DFT results

We ran r²SCAN+rVV10 on MoCoB [Pnma] and found that its mass density is 9.16 g cm⁻³, its ΔE vs. competing phases is 2 meV atom⁻¹, its E_coh is 6.16 eV atom⁻¹ and its D(EF) is 0.26 per eV per atom.
When Mn₅Ge₃C [P6₃/mcm] is calculated with r2SCAN, the mass density is 7.48 g cm⁻³, the ΔE vs. competing phases is 91 meV atom⁻¹, the E_coh is 4.01 eV atom⁻¹ and the D(EF) is 0.35 per eV per atom.
We ran r2SCAN on YNi₃As₂ [C2/m] and found that its mass density is 7.81 g cm⁻³, its E_coh is 4.73 eV atom⁻¹ and its D(EF) is 0.48 per eV per atom.
When barium nickel fluoride [Cmc2₁] is calculated with r²SCAN+U, the mass density is 5.16 g cm⁻³.
We ran r2SCAN on NbCoBe₄ [P6/mmm] and found that its mass density is 5.21 g cm⁻³, its E_coh is 4.56 eV atom⁻¹ and its D(EF) is 0.49 per eV per atom.
When KMnVF₆ [Imma] is calculated with r²SCAN+U, the mass density is 2.97 g cm⁻³ and the ΔE vs. competing phases is 40 meV atom⁻¹.
We ran PBE on Li₃BiO₄ [P2/c] and found that its mass density is 5.73 g cm⁻³, its ΔE vs. competing phases is -30 meV atom⁻¹ and its E_coh is 4.01 eV atom⁻¹.
When MgFe₅O₈ [F-43m] is calculated with r²SCAN+U, the mass density is 4.70 g cm⁻³ and the ΔE vs. competing phases is 28 meV atom⁻¹.